Computed values

crystal & space group & case & theory & remark & result \\
\hline
Li2Ga & Cmcm & r2SCAN structure, axes c < a < b & r2SCAN + SOC + Boltzmann transport with a constant relaxation time & the same calculation in r2SCAN missed its lab check on Hall coefficients for a constant mean free path; a component's sign depends on the scattering that is assumed & ordinary Hall coefficient for B ∥ a and ω$_{cτ}$ ≪ 1 at 295 K (R$_H$ < 0 for electrons) 1.48 ×10⁻¹⁰ m³/C; 295 K ordinary Hall coeff. (low field, B along b, − for electrons, + for holes) 0.310 ×10⁻¹⁰ m³/C; ordinary Hall coefficient R$_0$ in the low-field limit (T = 295 K, H ∥ c, negative for electrons) 0.447 ×10⁻¹⁰ m³/C; direction-averaged ordinary low-field Hall coefficient R$_H$ at 295 K (negative for electrons) 0.746 ×10⁻¹⁰ m³/C \\
post-reaction complex of the ligand exchange InCl$_3$ + AlH(CH$_3$)$_2$ → InHCl$_2$ + Al(CH$_3$)$_2$Cl in the gas phase & - & singlet & PBE0-D3(BJ)//ωB97X-D3(BJ) & not checked against measurements & enthalpy change from the free reactants at 298 K -211.8 kJ mol⁻¹ \\
Mg at the Cu/β-Si$_3$N$_4$ coincidence phase boundary, (111) plane of Cu against (0001) plane of β-Si$_3$N$_4$ & - & one solute atom per 0.50 nm², matched at 9:1 surface cells, rotated by 0°, Si3N4 strained by -0.3% and -0.3% & DFT-PBEsol & the same calculation in r2SCAN missed its lab check; an idealized interface, with no sites tried inside the Si3N4; the conductor would break within itself first; the fracture surfaces are metastable & Rice-Wang change in cleavage work per impurity atom (negative when embrittling), impurity left on the Cu side of the cleaved interface -0.21 eV \\
gas-phase ion-pair formation e⁻ + SnMe2(SiH3) → SnMe(SiH3)⁺ (rearranged) + CH3⁻ + e⁻ & - & - & ωB97M-V//ωB97X-D3(BJ) & not checked against measurements & thermodynamic threshold energy at 0 K 8.79 eV \\
clean (110) facet of W & - & reaction Hf(MeCp)2Me(OMe) → Hf(MeCp)2(OMe)* + Me* (Hf(MeCp)2Me(OMe) = methoxo(methyl)bis(methylcyclopentadienyl)hafnium) at a full inhibitor layer of butanal (bound by butanal → C4H7O* + ½ H2; 4.0 per nm²), 1.48 nm² cell & optB88-vdW//r2SCAN+rVV10 & not checked against measurements; an unconfirmed saddle & apparent barrier (transition state vs. separated reactants) 1.98 eV; surface reaction barrier starting from the adsorbed state 2.93 eV; inhibitor-induced shift in transition-state energy (inhibited minus uninhibited surface, each at its best site) 4.39 eV \\
two-atom system of uncharged Pt and Au in free space & - & lowest electronic state found, classical scattering by the repulsive part of the potential, by centre-of-mass energy & scalar-relativistic MP2 & not checked against measurements & transport cross-section σ$_{tr}$ at E = 100 eV 5.77 Å²; transport cross-section σ$_{tr}$ at E = 300 eV 3.87 Å² \\
amorphous In-Ga-Zn oxide (In:Ga:Zn = 2:1:2) & - & O vacancy holding one H (charge 0; as H on metal; the missing O was bonded to 1 In, 1 Ga and 1 Zn; nearest metals Ga at 1.8 Å, Zn at 1.9 Å, In at 2.7 Å, Zn at 3.0 Å and Zn at 3.3 Å) & LAK on r2SCAN geometries & not checked against measurements; a learned potential made the glass; it may ionize in a larger cell; this form is never the stable one in HSE06 & RMS field spread σ$_B$ of the whole In, Ga and H EPR hyperfine pattern about its center of gravity 713.5 mT; second-moment width √M$_2$ of the full In, Ga and H ESR hyperfine envelope omitting the nucleus with the largest share of M$_2$ 20.2 mT; participation ratio (PR) of the spin density as a fraction of a roughly 160-atom cell 0.029 \\
wurtzite AlN with 16.7% Mg and 16.7% Hf on the cation sublattice & - & stress-free, one quasi-random Al32Mg8Hf8N48 cell, uniform polarization reversal through the layered hexagonal structure & r2SCAN+rVV10 & not checked against measurements & polarization switching barrier 100.2 meV per formula unit; relative energy of the reversed state (initial state = 0, dopants not redistributed) -6.2 meV per formula unit; ferroelectric polarization P$_s$ along c, half of the total reversal 2P_s 116.4 μC cm⁻² \\
gas-phase dissociative ionization e⁻ + tmeda → (CH3)2NCH2CH2N(CH2)CH3⁺ + H + 2 e⁻ & - & parent molecule: tetramethylethylenediamine & B2GP-PLYP-D3(BJ)//ωB97X-D3(BJ) & this method's mean absolute error is over its lab check's limit & thermodynamic threshold energy at 0 K 8.86 eV \\
reaction Ir(SiH$_3$)(CO)(g) + e⁻ → Ir(CO)⁻(g) + SiH$_3$(g) & - & - & CCSD(T)//ωB97X-D3(BJ) & not checked against measurements & thermodynamic threshold energy at 0 K 1.48 eV \\
an interstitial H2 molecule in amorphous In-Ga-Zn oxide (In:Ga:Zn = 2:3:1) & - & mean over sites beside voids & HISS + transition-state theory with r2SCAN prefactors & a learned potential made the glass; not checked against measurements & log10 of the lowest-barrier hop rate per second for H$_2$ migration, charge 0, at 100 °C -1.8; log10 of the lowest-barrier hop rate per second for H$_2$ migration, charge 0, at 250 °C 2.3; log10 of the lowest-barrier hop rate per second for H$_2$ migration, charge 0, at 400 °C 4.6 \\
methylated amorphous SiO$_2$ as a model for SiOCH, with 2.8 Si–CH$_3$ nm⁻² and 1.4 OH nm⁻² & - & BCl3 adsorbed, 1.45 nm² cell & optB88-vdW//r2SCAN+rVV10 & not checked against measurements; one patch of a glass that a learned potential made; the slab may have a lower form & molecular E$_{ads}$, negative for exothermic adsorption -0.46 eV \\